Simulation summary

When NaP7 (space group I4_1/acd) is calculated with DFT-r2SCAN, the bulk over shear modulus is 1.74, the longitudinal sound speed is 3.96 km/s, the transverse sound speed is 2.26 km/s, the mean sound speed is 2.51 km/s, the Debye temperature is 259 K and the minimum lattice thermal conductivity is 0.57 W/(m K).